Q: What does DFT (r2SCAN) give for CaMg2WO6 [R3] (remark: without LO-TO splitting)?
A: The highest optical phonon frequency at Γ is 797 1/cm.